r2SCAN predicts that Ba₂Pd₃CuSb₄ (space group P4̄m2, tetragonal) has a D(E_F) of 0.49 per eV per atom.

r2SCAN predicts that Mg3Cu8Ga (space group R3m) has a D(E_F) of 0.42 per eV per atom.

r2SCAN gives Ni₂MnSi (space group P4/mmm, tetragonal) a D(E_F) of 0.43 per eV per atom.

r2SCAN+rVV10 gives Sr2PdAuSb2 (space group P-6m2) a D(E_F) of 0.21 per eV per atom.

r2SCAN gives IrPt₃Zn₄ (space group P4/mmm, tetragonal) a D(E_F) of 0.30 per eV per atom.

r2SCAN predicts that CrZn2Al (space group P4/mmm) has a D(E_F) of 0.28 per eV per atom.

r2SCAN gives Sc₃ZrO (space group P4/mmm, tetragonal) a D(E_F) of 1.02 per eV per atom.

r2SCAN predicts that TiIrAl3 (space group Pm-3m) has a D(E_F) of 0.51 per eV per atom.

r2SCAN gives LaCoAg (space group C2/m, monoclinic) a D(E_F) of 0.55 per eV per atom.

r2SCAN gives PdCu₁₄Al (space group Amm2, orthorhombic) a D(E_F) of 0.29 per eV per atom.

r2SCAN predicts that MgPd₆Cu₅ (space group Cmmm, orthorhombic) has a D(E_F) of 0.24 per eV per atom.

r2SCAN gives Y₂Pd₃PtGa₄ (space group P4̄m2, tetragonal) a D(E_F) of 0.58 per eV per atom.

r2SCAN predicts that Sr₂RhPt₃Ge₄ (space group P4̄m2, tetragonal) has a D(E_F) of 0.45 per eV per atom.

r2SCAN gives Ca₂Sc₃Ge₄ (space group Pnma, orthorhombic) a D(E_F) of 0.47 per eV per atom.

r2SCAN gives Ca2SnSbN (space group P4/mmm) a D(E_F) of 0.21 per eV per atom.

r2SCAN predicts that Pt2SnSb3 (space group Pm) has a D(E_F) of 0.23 per eV per atom.